Calculated properties

compound, case, method, "In Bader charge (one atom, 3.0 Å from the defect center) [e]", "O Bader charge (one atom, 3.1 Å from the defect center) [e]", "O Bader charge (one atom, 3.5 Å from the defect center) [e]", "O Bader charge (one atom, 3.8 Å from the defect center) [e]", "In Bader charge (one atom, 4.3 Å from the defect center) [e]", "In Bader charge (one atom, 4.4 Å from the defect center) [e]"
bixbyite In2O3, "magnesium-magnesium pair (Mg_In–Mg_In), 0 charge state, on the indium site with 6 oxygen neighbors between 2.13 and 2.23 Å", r²SCAN, 1.92, -0.77, -1.35, -1.33, 1.93, 1.92